Q: What does PBEsol ΔSCF on r²SCAN+rVV10 geometries give for a surface Hf atom (bonded to 5 O, and to C of the adsorbate; 1.8 Å below the adsorbate-free surface's top heavy atom) beside intact adsorbed CF2 on hydroxylated monoclinic HfO2(-111), with 2.3 terminal OH and 2.3 bridging OH per nm² (coverage 0.76 per nm²) (remark: its lab check passed, but had no case like this; at best metastable, as a reacted form is lower; a bond of the surface opens; less sure for a transition metal in a compound)?
A: The core-level Hf 4f7/2 binding-energy shift (relative to the substrate's own line) is -0.04 eV.